Computed values

Task: estimate the PBEsol ΔSCF on r2SCAN+rVV10 geometries result for a Ru atom (bonded to 8 C, and to 3 Ru of the surface) of intact adsorbed (benzene)(1,3-cyclohexadiene)ruthenium on bare Ru(0001) (coverage 0.99 per nm²) (remark: its lab check passed, but had no case like this; partly dissociated, with a bond stretched by over 18%; at best metastable, as a reacted form is lower; less sure for a transition metal in a compound).
Answer: Ru 3d5/2 core-level binding energy (CLBE, Fermi-level reference, aligned to one measured peak) 279.98 eV and binding energy offset of the ruthenium 3d5/2 photoemission peak from the substrate's own peak -0.01 eV